HfPtRh [P63/mmc] was studied in r2SCAN, where its average Bader charge of Hf equals 1.85 e, its average Bader charge of Rh equals -0.88 e and its average Bader charge of Pt equals -0.96 e.
Cs6GaSb3 [P21/m] was studied in r²SCAN+rVV10, where its average Bader charge of Cs equals 0.67 e, its average Bader charge of Ga equals 0.14 e and its average Bader charge of Sb equals -1.38 e.
Within r2SCAN, La8Au2Si [C2/m] is found to have an average Bader charge of La of 0.79 e, an average Bader charge of Au of -2.14 e and an average Bader charge of Si of -2.07 e.
Within r2SCAN, CaCuGe3 [P2/m] is found to have an average Bader charge of Ca of 1.39 e, an average Bader charge of Cu of -0.27 e and an average Bader charge of Ge of -0.38 e.
LuScNi4 [F-43m] was studied in r2SCAN, where its average Bader charge of Lu equals 1.43 e, its average Bader charge of Sc equals 1.49 e and its average Bader charge of Ni equals -0.73 e.
Within r2SCAN, CoNV3 [Cmcm] is found to have an average Bader charge of V of 1.02 e, an average Bader charge of Co of -1.30 e and an average Bader charge of N of -1.76 e.
Ca2CoO6Re [P21/c] was studied in r²SCAN+U, where its average Bader charge of Ca equals 1.61 e, its average Bader charge of Co equals 1.43 e, its average Bader charge of Re equals 2.81 e and its average Bader charge of O equals -1.24 e.
Within r2SCAN, AgCo2Zn3 [Cmmm] is found to have an average Bader charge of Co of -0.02 e, an average Bader charge of Ag of -0.37 e and an average Bader charge of Zn of 0.14 e.